Compound	Space group	Case	Method	Remark	Calculated band gap [eV]
orthorhombic rubidium sodium arsenide RbNa$_5$As$_2$	Immm, no. 71	-	PBE0	-	0.9
cubic FeRu$_7$ intermetallic	Fm$\bar{3}$m, no. 225	same cell size and shape as TiRu$_7$	DFT-PBEsol	-	0.0
trigonal LaMnSbO$_6$	P312, no. 149	-	HISS	-	4.9
monoclinic Rb$_3$KCa$_2$Pb$_2$ intermetallic	Pm, no. 6	(100)-plane biaxial strain: +1.5%	DFT-PBEsol	-	0.0
SrPdBr6	R-3	-1% uniaxial strain along [1-100]	DFT (LDA)	-	0.6
trigonal SiSb$_4$Te$_7$	P$\bar{3}$m1, no. 164	-	DFT-r2SCAN	-	0.3
monoclinic Sn$_6$Ge$_7$Pb$_3$	Pm, no. 6	pressurized to 2 GPa	r²SCAN+rVV10	-	0.0
orthorhombic Cu$_2$CdSiSe$_4$	Ama2, no. 40	-	DFT-HSE06	-	0.0
Rb3MnO4	I-42m	-	DFT-HSE06	-	3.7
tetragonal ZrCoGa$_5$ intermetallic	P4/mmm, no. 123	same cell size and shape as LuCoGa$_5$	DFT-HSE06	-	0.0
tetragonal yttrium rhenium platinum silicide Y$_2$RePt$_3$Si$_4$	P$\bar{4}$m2, no. 115	-	r²SCAN+rVV10	-	0.0
hexagonal manganese germanide Mn$_2$Ge	P6$_3$/mmc, no. 194	spins antiparallel between neighbouring (11$\bar{2}$0) planes	DFT-HSE06	-	0.0
CaSO4	I41/a	-	HSE06@PBE	-	8.3
hexagonal YRh$_2$Zn$_3$ intermetallic	P6/mmm, no. 191	-	HSE12s+SOC	-	0.0
cubic CrIn$_{12}$ intermetallic	Im$\bar{3}$, no. 204	-	DFT (LDA)	not the ground state	0.0
TiVS2	P-3m1	-	DFT-PBEsol	-	0.0